DFT results

HSE06 ΔSCF on r2SCAN+rVV10 geometries predicts that a Zn atom (in C2H5Zn; bonded to C, and to 2 N of the surface) of reacted ZnEt2 (split into C2H5Zn (on N) and C2H5 (on Si)) on bare β-Si3N4(10-10) (coverage 0.76 per nm²) (remark: not checked against measurements; other products may be lower) has a core-level Zn 2p3/2 binding-energy shift relative to Zn bonded to 2 C in gaseous ZnEt2 of -1.24 eV.
r2SCAN ΔSCF on r2SCAN+rVV10 geometries gives a surface Zn atom (bonded to 3 O, and to N of the adsorbate; 1.1 Å below the adsorbate-free surface's top heavy atom) beside the adsorbed product of the step O-H* + In(NMe2)3 → O-In(NMe2)2* + HNMe2 on hydroxyl-covered wurtzite-type ZnO(0001) bearing 5.6 bridge-bonded OH groups per square nanometer (θ = 0.92 nm⁻²) (remark: its lab check passed, but had no case like this; the slab has an unscreened polarization field; the slab's own field lowers the top's lines by roughly 0.2 eV against the substrate's; the product may have lower forms; less sure, as electrons probably drifted into a level that the hole pulls down) an EB(Zn 2p3/2) − EB(substrate Zn 2p3/2) of 0.18 eV.